Computed values

formula; system; theory; remark; difference in vacuum energy level, positively poled face minus negatively poled face [eV]
slab model of the orthorhombic Pca21 Hf0.5Zr0.5O2 (111) surface (free-standing, 3 cation layers); P ∥ c, alternating Hf/Zr planes, 1 × (OH⁻ on the P+ face, H⁺ on the P− face) adsorbed per 45 Å²; LDA on r2SCAN+rVV10 geometries; "not checked against measurements; sensitive to the arrangement of H"; 0.40
slab model of the orthorhombic Pca21 ZrO2 (011) surface (free-standing, 12 cation layers); polar axis along c, 3 H2O adsorbed on each surface and 1 H⁺ transferred from the positive to the negative surface per 38 Å² cell; PBEsol on r2SCAN+rVV10 geometries; "not checked against measurements; sensitive to the arrangement of H"; 0.41
a free-standing (101) film of 8 cation layers cut from polar orthorhombic (Pca21) HfO2; polar axis c, in-plane lattice relaxed, with areas as cut, with 1 × (OH⁻ added on the positive face and H⁺ added on the negative face) per 36 Å² cell; r2SCAN on r2SCAN+rVV10 geometries; "not checked against measurements; sensitive to the arrangement of H"; 0.02
freestanding (0001)-oriented film of wurtzite AlN (P63mc, 4 cation layers thick); (2×2) surface cell, OH⁻ on the positive face and H⁺ on the negative face, 3 of each added per 33 Å²; PBEsol on r2SCAN+rVV10 geometries; "not checked against measurements; sensitive to the arrangement of H"; 1.17